Calculated properties

Calculations on Se substituting for S (site 1 of 2) in Y4CS3 (I4/mmm) (1 in 12) with DFT (r2SCAN) yield a substitution energy E_sub of 0.66 eV.
Calculations on a Sb atom occupying a Ge lattice site (site 2 of 2) in rhombohedral Co₂GeSi (No. 146) (1/8 substitution) with MACE-MPA-0 (machine-learned potential) yield a substitution energy E_sub of 1.22 eV.